Calculated properties

- Na2SrV4O12 [P4/nbm]: r²SCAN B_0 45 GPa
- rhombohedral Ag3 Pt4 V1 [R-3m]: r²SCAN B_0 175 GPa
- trigonal Mg7 N3 Nb2 O6 [P-3m1]: r²SCAN B_0 183 GPa
- rhombohedral In2 O6 Zn3 [R3m]: r²SCAN B_0 151 GPa
- hexagonal Co3 Ge2 Sb1 [P6/mmm]: r²SCAN B_0 171 GPa
- tetragonal Nd1 O4 Pa1 [I41/amd]: r²SCAN B_0 203 GPa
- ScNiAl2 [Cmcm]: r²SCAN B_0 114 GPa
- orthorhombic Al1 C1 N1 Si1 [Pmm2]: r²SCAN B_0 218 GPa
- tetragonal Li1 Ni2 Si2 [I4/mmm]: PBEsol B_0 119 GPa
- orthorhombic Bi1 C1 Y3 [Cmmm]: r²SCAN B_0 71 GPa
- cubic Na2 O12 Pb2 S3 [I213]: r²SCAN B_0 40 GPa
- tetragonal B2 O4 Zn1 [I-4]: r2SCAN+U B_0 201 GPa